Calculated properties

Q: What does PBEsol on rescaled r²SCAN geometries give for a pair of substitutional molybdenum (replacing ruthenium) and interstitial oxygen atoms in ruthenium (space group P6$_3$/mmc, #194) (96-atom host supercell, defects separated by 1.89 Å, no host atom adjacent to both, 3 ruthenium atoms next to the oxygen) (remark: not checked against measurements)?
A: The binding energy (positive if they attract) is 0.318 eV.

Task: estimate the DFT-r2SCAN result for the Mg-N pair (Mg on Mo's site and interstitial N) in Mo (space group Im-3m) (108-site supercell, 2.25 Å apart, sharing 4 host neighbours, N beside 5 Mo) (remark: not checked against measurements; the interaction reaches far, so further shells and periodic images may matter).
Answer: binding energy (positive if they attract) 0.464 eV